DFT results

At the DFT (r2SCAN) level, Rh₄Cr₃ (space group #139) shows a volume of 12.8 Å³/atom.

At the DFT (r2SCAN) level, InCu₃CaS₄ (space group #40) shows a volume of 19.6 Å³/atom.

At the DFT (r2SCAN) level, PtCoSi (space group #129) (uniaxial strain ε = -2.25% along [001]) shows a volume of 12.5 Å³/atom.

At the MACE-MPA-0 (machine-learned potential) level, MgCdCo2Te4 (space group I-4m2) shows a volume of 23.6 Å³/atom.

According to DFT-PBEsol, Na2BaMnP2O8 (space group P-3m1) has a volume of 12.6 Å³/atom.

At the MACE-MPA-0 (machine-learned potential) level, Al₃Ga₄SbAs₆ (space group #160) shows a volume of 24.4 Å³/atom.

At the PET-OMat-S (machine-learned potential) level, GaAlBi₂ScN₅ (space group #8) shows a volume of 15.2 Å³/atom.

According to PET-OMat-S (machine-learned potential), GaCr₃C₂ (space group #194) (uniaxial strain ε = +1% along [11-20]) has a volume of 10.4 Å³/atom.